Crystal, Space group, Case, Functional, Lowest zone-center optical phonon frequency (negative if imaginary) [1/cm]
PbSi3CGe3, "Pmm2, orthorhombic", +1.2% (100) biaxial strain, PET-MAD-S 1.6 (machine-learned potential), 80.29